* α-quartz SiO2 in P3221, interstitial B, net spin 1 μB at charge 0 and 0 μB at charge -1, in a metastable form at charge 0: DD-r2SCAN (remark: one charge is never the lowest (negative U); one vibration describes it poorly; such barriers missed their lab check, and real ones can be far lower) Marcus capture barrier (hole capture at charge -1) 2.26 eV
* rearranged form of bare monoclinic HfO2(001), then modified (O replaced by 2 Br: 0.9 per nm²), recoil ejection of Br from the surface, kick along the outward normal to the Br atom, which has 3 Br-Hf bonds to the surface and lies 0.69 Å below the highest atom, 1.06 nm² cell at 0 K, one trajectory after a recoil of 6.328 eV: r2SCAN molecular dynamics magnetic moment within the Br's atomic spheres (at 136.81 fs) 0.32 μB
* otherwise H-covered diamond(111), reaction BH2* → BH* + H* (decomposition of an adsorbed fragment; the group's H moves to a surface C atom that is two bonds from its site) at two neighbouring top atoms (C-BH2 and bare C), 0.88 nm² cell: r2SCAN+rVV10 (remark: charges from the smooth valence density) Bader charge of the reacting C atom at the transition state -0.07 e, Bader charge of the reacting B atom at the transition state 1.37 e, Bader charge of the reacting H atom at the transition state -0.14 e